r2SCAN on HSE06 geometries predicts that interstitial cobalt in germanium-I (at the measured lattice, charge +1, spin 1, about Td symmetry, nucleus: Ge with 4 Ge at 2.45 Å, 4.69 Å from the atom with the most spin, mean of 12 alike) has a net spin on the atom (in its Voronoi cell) of 0.008 electrons.

r2SCAN+rVV10//rev-vdW-DF2 gives adsorbed CF2CCHC(CF2)OH → adsorbed CF2CCHC(CF2)O + adsorbed H on θ-CuAl2(101) with Al/Cu termination (remark: the same calculation in rev-vdW-DF2 missed its lab check) an activation barrier from the adsorbed reactant of 0.57 eV and an energy of the transition state relative to the gas-phase reactant of -2.15 eV.

r2SCAN ΔSCF on r2SCAN+rVV10 geometries predicts that a Sb atom (in C4H11N2Sb; bonded to 2 N, and to O of the surface) of the adsorbed product of the step O-Sb(NMe2)2* + H → O-Sb(NMe2)(NMeCH2)* + H2 (earlier: Sb(NMe2)3 binds at O-H and loses NMe2 as HNMe2) on low-cristobalite SiO2 (101) facet terminated by single silanols at 4.9/nm² (coverage 0.61 per nm²) (remark: not checked against measurements; the product may have lower forms) has an initial-state part of the Sb 3d5/2 shift (relative to Sb bonded to 3 N in gaseous Sb(NMe2)3) of 1.57 eV.

HSE06 gives the boron-magnesium pair (B_Si–Mg_Si) in beta-trisilicon tetranitride (charge -2, spin 1/2, about Cs symmetry, nucleus: Mg with 4 N at 1.93 to 2.00 Å, part of the defect, 2.0 Å from the atom with the most spin) (remark: the isotropic part lacks core polarization) an isotropic ²⁵Mg hyperfine coupling a of 3.56 MHz and an axial ²⁵Mg hyperfine coupling b (A∥ = a + 2b) of -0.15 MHz.

HSE06 on r2SCAN geometries gives an O atom (bonded to 1 In and 2 Ga; to 3 Ga without the defect; 3.05 Å from the defect) at an O vacancy (charge +2; the missing O was bonded to 1 In and 2 Ga; nearest metals Ga at 2.1 Å, Ga at 2.4 Å, In at 2.5 Å, Ga at 3.6 Å and Ga at 3.6 Å) in amorphous In-Ga mixed oxide with a molar In-to-Ga ratio of 1:5 (remark: such values missed their lab check; a learned potential made the glass; includes a lasting rearrangement of the glass; the sign means little, as η is near 1) a quadrupole coupling C_Q of ¹⁷O of -5.58 MHz.

r2SCAN+rVV10 gives a 4-atom Rh cluster on CH3-terminated Si(111), with one CH3 per top-layer Si atom (lowest form found, unreacted with the surface) (remark: this method missed its lab check; may include a change of the surface itself; an atom lies within the surface; the lowest form lies wholly beneath the top layer; a much lower form may have been missed; the flat form isn't level) a binding energy per atom against isolated adatoms (positive if bound) of 0.86 eV, an energy to detach one atom as an isolated adatom of 1.50 eV, an energy per atom relative to the bulk metal of 0.23 eV, a binding energy per atom against free atoms (positive if bound) of 5.56 eV and an energy to split into adsorbed clusters of 2 and 2 atoms of 2.12 eV.

PBEsol on HSE06 geometries predicts that Si on Al's site next to Y on Al's site in wurtzite AlN in P63mc (charge 0, spin 1/2, about C1 symmetry, nucleus: Al with 4 N at 1.88 to 1.90 Å, 3.12 Å from the atom with the most spin) has a quadrupole coupling eQVzz/h of ²⁷Al of -2.39 MHz and a net spin on the atom (in its Voronoi cell) of 0.019 electrons.

HSE06 ΔSCF predicts that an Al atom (bonded to 4 N at 1.85 to 1.95 Å; 4.3 Å from the defect's centre; 1.3 Å into the Al0.25Ga0.75N from the interface at the N face (000-1) of Al0.25Ga0.75N) at interstitial H (charge +1; 5.1 Å into the Al0.25Ga0.75N from the interface at the N face (000-1) of Al0.25Ga0.75N) in a stack of Si3N4/Al0.25Ga0.75N stack with interfaces on the polar Al0.25Ga0.75N faces (remark: atoms' shifts narrowly missed their lab check; one small model of the interface; the frozen core made Al's shifts 12% off in test molecules) has a core-level Al 2p binding-energy shift (relative to the same atom without the defect) of 0.88 eV.

RPBE gives disilicon dinitride oxide in Cmc21 (sinoite structure, axes c < b < a, in tension along [010], other stresses relaxed) a true tensile stress (at 15% tensile strain) of 31.9 GPa, a true tensile stress (at 17.5% tensile strain) of 35.9 GPa, a true tensile stress (at 20% tensile strain) of 39.4 GPa, a true tensile stress (at 22.5% tensile strain) of 42.3 GPa, a true tensile stress (at 25% tensile strain) of 44.7 GPa and a true tensile stress (at 27.5% tensile strain) of 45.9 GPa.

harmonic transition-state theory on optB88-vdW//rev-vdW-DF2 predicts that the Al(N(CH3)2)2(EtCp)* → Al(N(CH3)2)2* + (EtCp)* step on Al-terminated NiAl(100) (remark: the same calculation in rev-vdW-DF2 missed its lab check on barriers; the barrier may be far too high, as the path may not begin at the reactant's lowest pose; an earlier saddle may be higher; no saddle was found on the path) has a log10 of the backward rate constant in s⁻¹ (300 °C, per site at unit coverages) of 5.6 and a log10 of the reaction probability per collision from the gas (300 °C) of 0.0.

HSE06 on r2SCAN geometries gives a Ga atom (neighbours O at 1.83, 1.86 and 1.87 Å; H at 1.57 Å; nearest metal Ga at 2.98 Å; 1.57 Å from the defect) at an O vacancy holding one H (charge -1; as H on metal; the missing O was bonded to 2 Ga and 1 Zn; nearest metals Ga at 1.7 Å, Zn at 2.0 Å, Ga at 2.5 Å, Zn at 3.0 Å and Ga at 3.1 Å) in amorphous Ga-Zn mixed oxide with a molar Ga-to-Zn ratio of 2:1 (remark: such values missed their lab check; a learned potential made the glass; metals trap two of the electrons) a quadrupole coupling C_Q of ⁷¹Ga of 16.3 MHz and a field-gradient asymmetry η of 0.61.

RPBE//rev-vdW-DF2 gives the reaction SiClCH3* → CH3* + SiCl* on Si/Ti-terminated C54-TiSi2(131) (axes a < b < c) an activation barrier from the adsorbed reactant of 1.56 eV.